With rev-vdW-DF2//r2SCAN+rVV10, we obtain for the reaction N-H* + SiMe2(NMe2)2 → N-SiMe(NMe2)2* + CH4 (first ligand exchange) on β-Si3N4(0001) with 6.0 NH2 and 6.0 NH per nm² (1.50 nm² cell) (remark: r2SCAN+rVV10 missed its lab check on barriers) a ΔE‡ (from the adsorbed state) of 2.70 eV, a transition-state energy relative to the separated reactants of 2.16 eV, an E<sub>b</sub>,rev referenced to the adsorbed products of 3.32 eV and an overall reaction barrier, maximum energy rise from any state to a subsequent state, including product desorption of 2.70 eV.

With ωB97M-V//r2SCAN+rVV10, we obtain for the reaction C4H7O2* + H* → C3H8 + CO2* at a full inhibitor layer of butanoic acid (bound by nPrCOOH + OH* → C4H7O2* + H2O; 5.0 per nm²) on amorphous HfO<sub>2</sub> surface bearing 6.7 OH groups per nm² (cell footprint 1.19 nm²) (remark: r2SCAN+rVV10 missed its lab check on layers' densities and losses; one patch of a glass that a learned potential made) an activation barrier of 3.32 eV.

With ωB97M-V//r2SCAN+rVV10 with a CCSD(T) cluster correction, we obtain for the reaction Si2H6(g) + H* → SiH3* + SiH4(g) (exchange with a surface group; the molecule's Si atom gives one of its own H atoms to the leaving group, and takes the surface's) at a surface Si atom on hydrogen-passivated silicon (001) 2×1 surface with one buried Ge atom just under the reaction site (cell cross-section 2.36 nm² parallel to the surface) (remark: not checked against measurements) a ΔE‡ (from the adsorbed state) of 2.02 eV, a transition-state energy relative to the separated reactants of 1.55 eV, an E<sub>b</sub>,rev referenced to the adsorbed products of 2.07 eV and an overall reaction barrier, maximum energy rise from any state to a subsequent state, including product desorption of 2.02 eV.

Calculations on the reaction PH3(g) → PH2* + H* (dissociative adsorption) at two bonded surface atoms (bare Si and bare Si) on otherwise hydrogen-terminated Si(110) surface (cell cross-section 1.25 nm² parallel to the surface) with rev-vdW-DF2//r2SCAN+rVV10 (remark: r2SCAN+rVV10 missed its lab check on barriers) yield a ΔE‡ (from the adsorbed state) of 0.58 eV, a transition-state energy relative to the separated reactants of -0.39 eV and a reverse barrier of 1.82 eV.

Calculations on the reaction BuPO3H2 → O2P(OH)Bu* + H* (by O-H scission; BuPO3H2 = butylphosphonic acid) on hydroxylated ZrO<sub>2</sub>(-111) in the monoclinic phase, with 4.5 bridging OH/nm² (cell footprint 1.33 nm²) with optB88-vdW//r2SCAN+rVV10 (remark: r2SCAN+rVV10 missed its lab check on barriers; a lower path may exist; includes a rearrangement of the surface) yield a barrier height measured from the adsorbed state of 0.01 eV.

With rev-vdW-DF2//r2SCAN+rVV10, we obtain for the reaction BuSH → SBu* + H* (by S-H scission, opening one of the surface's Si-O bonds; BuSH = butanethiol) on amorphous SiO2 with 4.1 OH per nm² (1.45 nm² cell) (remark: r2SCAN+rVV10 missed its lab check on barriers; a lower path may exist; one patch of a glass that a learned potential made; the slab has a lower form) a barrier height measured from the adsorbed state of 1.49 eV and a transition-state energy relative to the separated reactants of 0.60 eV.

With RPBE//r2SCAN+rVV10, we obtain for the reaction H(g) + CH3* → CH4(g) (abstraction by a radical) at a surface C atom on H-terminated 4H-SiC(000-1) (except at the reaction site) (H on an adjacent C atom, 0.98 nm² surface cell) (remark: r2SCAN+rVV10 missed its lab check on barriers) an intrinsic activation energy (adsorbed state to transition state) of 0.96 eV, a transition-state energy relative to the separated reactants of 0.99 eV, a reverse activation barrier E<sub>a</sub>,r with respect to the adsorbed products of 2.36 eV and an effective barrier with desorption included (largest climb from any state to a later one along the reaction path) of 0.99 eV.

Calculations on the reaction GeH4(g) → GeH3* + H* (dissociative adsorption) at the two atoms of one dimer (bare Ge and bare Ge) on clean Ge(001)-2x1 (cell cross-section 2.56 nm² parallel to the surface) with r2SCAN+rVV10 (remark: this method missed its lab check on barriers) yield a ΔE‡ (from the adsorbed state) of 0.62 eV, a transition-state energy relative to the separated reactants of 0.22 eV, a reverse barrier of 1.85 eV and an overall barrier height, largest energy difference between any state and a later, higher one of 0.62 eV.

With rev-vdW-DF2 on r2SCAN+rVV10 geometries, we obtain for the reaction Si-H + HF → Si-F + H2 of one molecule with one Si-H bond in Si-rich hydrogenated amorphous silicon nitride (a-SiN:H, 13 at.% H, Si<sub>52</sub>N<sub>56</sub>H<sub>16</sub> supercell) (at the bond giving the lowest saddle point located) (remark: barely checked against measurements; the glass is a bond-switching model; probably about 0.2 eV too low, to judge by coupled cluster on molecules) a barrier to reaction from the molecule's energetically most favourable state beside the bond of 1.08 eV.

With rev-vdW-DF2//r2SCAN+rVV10, we obtain for the reaction pyrrole → C4H4N* + H* (by C-H scission, on the surface's metal atoms) on bare TiN(100) (1.16 nm² cell) (remark: r2SCAN+rVV10 missed its lab check on barriers) a barrier height measured from the adsorbed state of 1.74 eV and a transition-state energy relative to the separated reactants of 1.07 eV.

Calculations on the etch step *Ga + *OH + HF(g) → *Ga-F + H2O(g) (HF turning OH into H2O) on GaAs(110), with one OH on each top Ga and one H on each top As (simulation cell with a 1.35 nm² cross-section parallel to the surface) with ωB97M-V//r2SCAN+rVV10 (remark: not checked against measurements; the surface is metastable, as it has a lower form) yield a barrier height measured from the adsorbed state of 0.35 eV, a transition-state energy relative to the separated reactants of -0.45 eV, a reverse barrier height referenced to the adsorbed products of 0.43 eV and an overall activation energy with desorption included, taken as the largest climb from any state to a later one of 0.50 eV.

Calculations on the reaction O-H* + Ru(EtCp)(NC4H4) → O-Ru(EtCp)* + pyrrole (Ru(EtCp)(NC4H4) = (ethylcyclopentadienyl)(pyrrolyl)ruthenium) on amorphous WO<sub>3</sub> with 4.1 OH/nm² (model of the native oxide on W) (cell footprint 1.46 nm²) with r2SCAN+rVV10 (remark: this method missed its lab check on barriers; one patch of a glass that a learned potential made) yield a barrier height measured from the adsorbed state of 0.54 eV and a transition-state energy relative to the separated reactants of -0.99 eV.

Calculations on the reaction N-H* + B2H6 → N-B2H5* + H2 on amorphous Si2N2O with 1.7 NH2, 3.4 OH and 3.4 NH per nm² (1.18 nm² cell) with optB88-vdW//r2SCAN+rVV10 (remark: r2SCAN+rVV10 missed its lab check on barriers; a lower path may exist; its edge-sharing tetrahedra may be unusually reactive; one patch of a glass that a learned potential made; other bonds change too; the slab has a lower form) yield a barrier height measured from the adsorbed state of 1.34 eV, a transition-state energy relative to the separated reactants of 0.89 eV and a largest local barrier along the path, from an on-path minimum of 1.43 eV.

Calculations on the reaction NH3(g) → NH2* + H* (dissociative adsorption; NH2 goes to the Ga atom and H to the N atom) at two bonded surface atoms (bare Ga and bare N) on clean GaN(10-10) (1.32 nm² cell) with r2SCAN+rVV10 (remark: this method missed its lab check on barriers) yield a ΔE‡ (from the adsorbed state) of 0.85 eV and a transition-state energy relative to the separated reactants of -0.81 eV.

With HSE06-D3(BJ)//r2SCAN+rVV10, we obtain for the ligand transfer O* + BBr3 → O-BBr2* + Br*, which hands Br to a top In atom (originally bonded to 5 O) on bare bixbyite In2O3(111) (1.78 nm² cell) (remark: not checked against measurements; a higher saddle may lie on the way; the barrier may be largely the molecule's release from another site; the ligand ends on another atom; the saddle covers only a later part of the step) a barrier height measured from the adsorbed state of 1.03 eV and a transition-state energy relative to the separated reactants of -2.09 eV.

With r2SCAN+rVV10, we obtain for the reaction Mo(C6H6)2 → Mo(C6H6)* + C6H6 on amorphous Al<sub>2</sub>O<sub>3</sub> surface bearing 7.2 OH groups per nm² (cell footprint 1.11 nm²) (remark: this method missed its lab check on barriers; a higher saddle may lie on the way; a lower path may exist; one patch of a glass that a learned potential made; the slab has a lower form) a barrier height measured from the adsorbed state of 1.83 eV.

Calculations on the reaction O-H* + Hf(MeCp)2Me2 → O-Hf(MeCp)2Me* + CH4 (Hf(MeCp)2Me2 = dimethylbis(methylcyclopentadienyl)hafnium) on amorphous TiO<sub>2</sub> surface bearing 4.1 OH groups per nm² (cell footprint 1.46 nm²) with r2SCAN+rVV10 (remark: this method missed its lab check on barriers; one patch of a glass that a learned potential made) yield a barrier height measured from the adsorbed state of 0.32 eV and a transition-state energy relative to the separated reactants of -0.89 eV.

Calculations on the reaction CH3* + H* → CH4(g) (recombinative desorption) at two neighbouring top atoms (Ga-CH3 and Ga-H) on Mg-substituted GaN(0001) (one Mg at the closest equivalent top-layer position with no bond to the reaction site, surface otherwise H-covered) (three-quarters of the surface atoms H-terminated, A = 1.05 nm² per cell) with RPBE//r2SCAN+rVV10 (remark: r2SCAN+rVV10 missed its lab check on barriers; a higher saddle may lie on the way; a lower path may exist; other bonds change too; the surface rearranged as it relaxed) yield an activation energy of 2.53 eV and an E<sub>b</sub>,rev referenced to the adsorbed products of 2.84 eV.

With RPBE//r2SCAN+rVV10, we obtain for the reaction O-H* + ZrCl4 → O-ZrCl3* + HCl (first ligand exchange) on hydroxylated wurtzite ZnO(10-10), with 3.0 terminal OH, 3.0 bridging OH and 3.0 H2O per nm² (cell cross-section 1.34 nm² parallel to the surface) (remark: r2SCAN+rVV10 missed its lab check on barriers; other bonds change too; the saddle may be that of another motion) a ΔE‡ (from the adsorbed state) of 1.13 eV, a transition-state energy relative to the separated reactants of 0.74 eV and an E<sub>b</sub>,rev referenced to the adsorbed products of 0.06 eV.

With RPBE//r2SCAN+rVV10, we obtain for the reaction Ru(acac)2(CO)2 → Ru(acac)(CO)2* + acac* (Ru(acac)2(CO)2 = bis(acetylacetonato)dicarbonylruthenium) on bare W(110) (1.48 nm² cell) (remark: r2SCAN+rVV10 missed its lab check on barriers; crowded by its periodic images; the adsorbed molecule has a nearly broken bond; the saddle covers only part of the step) a barrier height measured from the adsorbed state of 0.04 eV.

Calculations on the reaction Si-Si + NH3 → Si-NH2 + H-Si of one molecule with one Si-Si bond in a-Si:H with C_H = 10 at.% (simulation cell: H<sub>12</sub>Si<sub>108</sub>) (at one 2.45 Å bond picked for a low product, with the attacked Si bonded to 1 H and 3 Si, and the leaving Si to 4 Si at angles of 109°, 119° and 122° to the bond) with PBE0-D3(BJ) on r2SCAN+rVV10 geometries (remark: barely checked against measurements; a learned potential made the glass; other bonds change too; probably about 0.2 eV too low, to judge by coupled cluster on molecules; the highest of 2 saddles; includes the molecule's move from another atom, where it may react more easily) yield a barrier to reaction from the molecule's energetically most favourable state beside the bond of 1.73 eV.